Computed values

formula, symmetry, case, method, remark, result
Cd2(SO4)(OH)2, "C2/c, No. 15", (31-1) face, DFT-r2SCAN, -, specific surface energy 0.47 J/m2
zinc-blende aluminium phosphide, -, -, G0W0@r2SCAN, -, computed minimum direct band gap (G0W0+SOC) 4.46 eV; computed difference between the direct and fundamental band gaps (G0W0+SOC) 1.81 eV
TbSnO3Cl, "C2/m, No. 12", -, r2SCANh, -, optical permittivity ε_opt 3.51; lowest zone-centre optical mode frequency 80 cm^-1; maximum phonon frequency ω_max at Γ (with NAC) 734 cm^-1
GdHI2, P63/mmc, -, r2SCAN+rVV10, the magnetic order is undecided, total magnetic moment per atom 0.00 μB per atom
Er5Ni3Al3Ge4, "Pmmn, No. 59", -, DFT-r2SCAN, -, ΔEf -0.85 eV/atom
perovskite barium hafnium sulfide, -, (010) face, r2SCAN+rVV10, may be polar, specific surface energy 0.78 J/m2
CaBi2Te4, "R-3m, No. 166", -, rev-vdW-DF2, -, volume 34.3 Å³/atom
Mg2SnGeN4, "Pmn2_1, No. 31", (010) face, DFT-r2SCAN, -, VBM depth below vacuum 4.86 eV
Na4Cu3FeO8, "R-3m, No. 166", -, r2SCAN+U, -, ΔEf -1.27 eV/atom
ZnGa2GeN4, "Pmn2_1, No. 31", "temperature: 300, grain: 20", DFT-r2SCAN, -, "max. principal κL (300 K, BTE, r2SCAN) 97.76 W/(m K); r2SCAN-BTE orientationally averaged lattice thermal conductivity at 300 K in the isotopically pure limit 100.50 W/(m K); proportion of heat-carrying phonon scattering due to four-phonon interactions in an r2SCAN BTE calculation at 300 K 3.7 %; r2SCAN BTE mean free path Λ50 at 50% thermal conductivity accumulation at 300 K 585.0 nm; r2SCAN-BTE κl ∥ a at 300 K 88.46 W/(m K); lattice contribution to the thermal conductivity along b at 300 K (Boltzmann transport, r2SCAN meta-GGA) 90.47 W/(m K)"
Sc2Si, "Pnma, No. 62", -, "r2SCAN, from the Fermi surface", -, ⟨ħω_p⟩ 1.78 eV
YSc2, "R-3m, No. 166", -, DFT-r2SCAN, -, shear modulus μ 31 GPa; Young's modulus of elasticity 77 GPa